Q: What does DFT (r2SCAN) give for K2MgNp3O12 (No. 12)?
A: The electron density-of-states effective mass is 28 m0, the CB effective density of states at 300 K is 3.7e+21 cm⁻³, the separation between the lowest conduction band and the next one of the same spin is 0.00 eV, the absolute energy difference between the majority- and minority-spin conduction band edges is 0.01 eV, the mh* (DOS) is 22 m0 and the VB effective density of states at 300 K is 2.5e+21 cm⁻³.

Q: What does r2SCAN+rVV10 give for C11H11ClN4O2 (No. 9)?
A: The electron density-of-states effective mass is 6.5 m0, the CB effective density of states at 300 K is 4.2e+20 cm⁻³, the gap to the next-higher conduction band is 0.00 eV, the effective mass of a hole (m*h) is 3.0 m0, the mh* (DOS) is 7.5 m0 and the VB effective density of states at 300 K is 5.1e+20 cm⁻³.

Q: What does r2SCAN+rVV10 give for Tl2CeUS4 (No. 10)?
A: The electron density-of-states effective mass is 3.5 m0, the CB effective density of states at 300 K is 1.6e+20 cm⁻³, the separation between the lowest conduction band and the next one of the same spin is 0.01 eV, the effective mass of a hole (m*h) is 7.7 m0, the mh* (DOS) is 10 m0 and the VB effective density of states at 300 K is 8e+20 cm⁻³.

Task: estimate the DFT (r2SCAN) result for Al2O3 (No. 61).
Answer: electron density-of-states effective mass 0.40 m0, CB effective density of states at 300 K 6.2e+18 cm⁻³, gap to the next-higher conduction band 0.86 eV, effective mass of a hole (m*h) 2.7 m0, mh* (DOS) 3.3 m0 and VB effective density of states at 300 K 1.5e+20 cm⁻³

Q: What does DFT (r2SCAN) give for YAuO2 (No. 194)?
A: The electron density-of-states effective mass is 1.1 m0, the CB effective density of states at 300 K is 3e+19 cm⁻³, the gap to the next-higher conduction band is 0.38 eV, the effective mass of a hole (m*h) is 1.2 m0, the mh* (DOS) is 9.4 m0 and the VB effective density of states at 300 K is 7.2e+20 cm⁻³.

Q: What does DFT (r2SCAN) give for Rb3(O2)2F (No. 71)?
A: The electron density-of-states effective mass is 4.7 m0, the CB effective density of states at 300 K is 2.5e+20 cm⁻³, the separation between the lowest conduction band and the next one of the same spin is 0.03 eV, the absolute energy difference between the majority- and minority-spin conduction band edges is 3.41 eV, the effective mass of a hole (m*h) is 8.9 m0 and the mh* (DOS) is 5.8 m0.

Q: What does DFT (r2SCAN) give for Na4Rh3VS8 (No. 166)?
A: The electron density-of-states effective mass is 3.1 m0, the CB effective density of states at 300 K is 1.4e+20 cm⁻³, the separation between the lowest conduction band and the next one of the same spin is 0.40 eV, the effective mass of a hole (m*h) is 5.2 m0, the mh* (DOS) is 7.9 m0 and the VB effective density of states at 300 K is 5.5e+20 cm⁻³.

Q: What does r2SCAN+rVV10 give for PbIn2I8 (No. 12)?
A: The electron density-of-states effective mass is 0.75 m0, the CB effective density of states at 300 K is 1.6e+19 cm⁻³, the gap to the next-higher conduction band is 0.34 eV, the effective mass of a hole (m*h) is 1.7 m0, the mh* (DOS) is 2.6 m0 and the VB effective density of states at 300 K is 1.1e+20 cm⁻³.

Q: What does DFT (r2SCAN) give for LiSr3OsO6 (No. 167)?
A: The electron density-of-states effective mass is 6.7 m0, the CB effective density of states at 300 K is 4.4e+20 cm⁻³, the separation between the lowest conduction band and the next one of the same spin is 0.00 eV, the effective mass of a hole (m*h) is 11 m0, the mh* (DOS) is 21 m0 and the VB effective density of states at 300 K is 2.4e+21 cm⁻³.

Q: What does DFT (r2SCAN) give for BiGaSeO6 (No. 163)?
A: The electron density-of-states effective mass is 0.51 m0, the CB effective density of states at 300 K is 9.2e+18 cm⁻³, the gap to the next-higher conduction band is 1.14 eV, the effective mass of a hole (m*h) is 0.63 m0, the mh* (DOS) is 0.98 m0 and the VB effective density of states at 300 K is 2.4e+19 cm⁻³.

Q: What does r2SCAN+rVV10 give for SeO2 (No. 19)?
A: The electron density-of-states effective mass is 5.7 m0, the CB effective density of states at 300 K is 3.4e+20 cm⁻³, the gap to the next-higher conduction band is 0.00 eV, the effective mass of a hole (m*h) is 5.6 m0, the mh* (DOS) is 14 m0 and the VB effective density of states at 300 K is 1.4e+21 cm⁻³.

Q: What does DFT (r2SCAN) give for Li3Y3HfSe8 (R-3m)?
A: The electron density-of-states effective mass is 0.61 m0, the CB effective density of states at 300 K is 1.2e+19 cm⁻³, the gap to the next-higher conduction band is 0.11 eV, the effective mass of a hole (m*h) is 0.85 m0, the mh* (DOS) is 2.5 m0 and the VB effective density of states at 300 K is 1e+20 cm⁻³.

Task: estimate the r2SCAN+rVV10 result for AgAlGeTe4 (I-4).
Answer: electron density-of-states effective mass 0.40 m0, CB effective density of states at 300 K 6.3e+18 cm⁻³, gap to the next-higher conduction band 1.43 eV, effective mass of a hole (m*h) 0.48 m0, mh* (DOS) 1.1 m0 and VB effective density of states at 300 K 2.8e+19 cm⁻³

Q: What does r2SCAN+U give for CrVF5 (No. 15)?
A: The electron density-of-states effective mass is 35 m0, the CB effective density of states at 300 K is 5.1e+21 cm⁻³, the separation between the lowest conduction band and the next one of the same spin is 0.00 eV, the effective mass of a hole (m*h) is 7.0 m0, the mh* (DOS) is 9.7 m0 and the VB effective density of states at 300 K is 7.6e+20 cm⁻³.

Task: estimate the r2SCAN+rVV10 result for Rb3TlTh2S6 (No. 12).
Answer: electron density-of-states effective mass 1.6 m0, CB effective density of states at 300 K 5.2e+19 cm⁻³, gap to the next-higher conduction band 0.33 eV, effective mass of a hole (m*h) 1.4 m0, mh* (DOS) 1.6 m0 and VB effective density of states at 300 K 5e+19 cm⁻³

Q: What does r2SCAN+rVV10 give for K2LiAgTe2 (No. 72)?
A: The electron density-of-states effective mass is 0.23 m0, the CB effective density of states at 300 K is 2.8e+18 cm⁻³, the gap to the next-higher conduction band is 0.50 eV, the effective mass of a hole (m*h) is 0.94 m0, the mh* (DOS) is 1.6 m0 and the VB effective density of states at 300 K is 4.9e+19 cm⁻³.

Q: What does DFT (r2SCAN) give for BaPbCr2O8 (No. 12)?
A: The electron density-of-states effective mass is 2.6 m0, the CB effective density of states at 300 K is 1e+20 cm⁻³, the gap to the next-higher conduction band is 0.19 eV, the effective mass of a hole (m*h) is 6.4 m0, the mh* (DOS) is 8.8 m0 and the VB effective density of states at 300 K is 6.5e+20 cm⁻³.

Task: estimate the DFT (r2SCAN) result for RbNaPdF6 (P312).
Answer: electron density-of-states effective mass 25 m0, CB effective density of states at 300 K 3.2e+21 cm⁻³, gap to the next-higher conduction band 0.00 eV, effective mass of a hole (m*h) 21 m0, mh* (DOS) 29 m0 and VB effective density of states at 300 K 3.8e+21 cm⁻³

Q: What does DFT (r2SCAN) give for LiTlIrF6 (No. 15)?
A: The electron density-of-states effective mass is 24 m0, the CB effective density of states at 300 K is 3e+21 cm⁻³, the separation between the lowest conduction band and the next one of the same spin is 0.03 eV, the effective mass of a hole (m*h) is 20 m0, the mh* (DOS) is 13 m0 and the VB effective density of states at 300 K is 1.1e+21 cm⁻³.

Task: estimate the DFT (r2SCAN) result for Na2ZnPd2O6 (No. 12).
Answer: electron density-of-states effective mass 3.2 m0, CB effective density of states at 300 K 1.5e+20 cm⁻³, gap to the next-higher conduction band 0.36 eV, effective mass of a hole (m*h) 4.1 m0, mh* (DOS) 7.4 m0 and VB effective density of states at 300 K 5.1e+20 cm⁻³

Q: What does r2SCAN+U give for Lu2MnTiO6 (P21/c)?
A: The electron density-of-states effective mass is 3.0 m0, the CB effective density of states at 300 K is 1.3e+20 cm⁻³, the separation between the lowest conduction band and the next one of the same spin is 0.06 eV, the effective mass of a hole (m*h) is 8.7 m0, the mh* (DOS) is 12 m0 and the VB effective density of states at 300 K is 1e+21 cm⁻³.

Q: What does r2SCAN+rVV10 give for ScCl3 (No. 148)?
A: The electron density-of-states effective mass is 16 m0, the CB effective density of states at 300 K is 1.6e+21 cm⁻³, the gap to the next-higher conduction band is 0.01 eV, the effective mass of a hole (m*h) is 1.9 m0, the mh* (DOS) is 4.2 m0 and the VB effective density of states at 300 K is 2.2e+20 cm⁻³.

Q: What does r2SCAN+U give for Ba4Y2Fe2O11 (No. 26)?
A: The electron density-of-states effective mass is 6.5 m0, the CB effective density of states at 300 K is 4.1e+20 cm⁻³, the separation between the lowest conduction band and the next one of the same spin is 0.00 eV, the absolute energy difference between the majority- and minority-spin conduction band edges is 0.67 eV, the effective mass of a hole (m*h) is 3.1 m0 and the mh* (DOS) is 2.5 m0.

Q: What does r2SCAN+rVV10 give for C12H14AgF6N6P (No. 15)?
A: The electron density-of-states effective mass is 9.0 m0, the CB effective density of states at 300 K is 6.7e+20 cm⁻³, the gap to the next-higher conduction band is 0.00 eV, the effective mass of a hole (m*h) is 5.3 m0, the mh* (DOS) is 6.8 m0 and the VB effective density of states at 300 K is 4.5e+20 cm⁻³.

Task: estimate the DFT (r2SCAN) result for TaIrGe (F-43m).
Answer: electron density-of-states effective mass 0.65 m0, CB effective density of states at 300 K 1.3e+19 cm⁻³, gap to the next-higher conduction band 0.99 eV, effective mass of a hole (m*h) 0.72 m0, mh* (DOS) 3.0 m0 and VB effective density of states at 300 K 1.3e+20 cm⁻³

Task: estimate the DFT (r2SCAN) result for Sr2P2O7 (Pnma).
Answer: electron density-of-states effective mass 0.52 m0, CB effective density of states at 300 K 9.5e+18 cm⁻³, gap to the next-higher conduction band 0.69 eV, effective mass of a hole (m*h) 3.1 m0, mh* (DOS) 5.1 m0 and VB effective density of states at 300 K 2.9e+20 cm⁻³

Task: estimate the r2SCAN+rVV10 result for C6H14N4O2 (No. 15).
Answer: electron density-of-states effective mass 8.2 m0, CB effective density of states at 300 K 5.9e+20 cm⁻³, gap to the next-higher conduction band 0.01 eV, effective mass of a hole (m*h) 2.9 m0, mh* (DOS) 2.8 m0 and VB effective density of states at 300 K 1.2e+20 cm⁻³

Q: What does DFT (r2SCAN) give for K3NS2O6·H2O (No. 2)?
A: The electron density-of-states effective mass is 0.54 m0, the CB effective density of states at 300 K is 1e+19 cm⁻³, the gap to the next-higher conduction band is 1.71 eV, the effective mass of a hole (m*h) is 24 m0, the mh* (DOS) is 17 m0 and the VB effective density of states at 300 K is 1.7e+21 cm⁻³.

Task: estimate the r2SCAN+rVV10 result for C22H22Cl2CuN2O8S2 (No. 2).
Answer: electron density-of-states effective mass 12 m0, CB effective density of states at 300 K 9.8e+20 cm⁻³, separation between the lowest conduction band and the next one of the same spin 1.06 eV, absolute energy difference between the majority- and minority-spin conduction band edges 1.06 eV, mh* (DOS) 9.7 m0 and VB effective density of states at 300 K 7.5e+20 cm⁻³

Task: estimate the r2SCAN+U result for Li3Mn4PaO12 (Im-3).
Answer: electron density-of-states effective mass 1.8 m0, CB effective density of states at 300 K 6.2e+19 cm⁻³, separation between the lowest conduction band and the next one of the same spin 0.00 eV, absolute energy difference between the majority- and minority-spin conduction band edges 0.61 eV, effective mass of a hole (m*h) 4.9 m0 and mh* (DOS) 11 m0

Task: estimate the r2SCAN+rVV10 result for Rb2IBr3 (No. 137).
Answer: electron density-of-states effective mass 5.0 m0, CB effective density of states at 300 K 2.8e+20 cm⁻³, gap to the next-higher conduction band 0.00 eV, effective mass of a hole (m*h) 0.39 m0, mh* (DOS) 7.5 m0 and VB effective density of states at 300 K 5.1e+20 cm⁻³

Task: estimate the DFT (r2SCAN) result for Ag2PdSnF8 (No. 2).
Answer: electron density-of-states effective mass 7.7 m0, CB effective density of states at 300 K 5.4e+20 cm⁻³, gap to the next-higher conduction band 0.52 eV, effective mass of a hole (m*h) 4.6 m0, mh* (DOS) 12 m0 and VB effective density of states at 300 K 1e+21 cm⁻³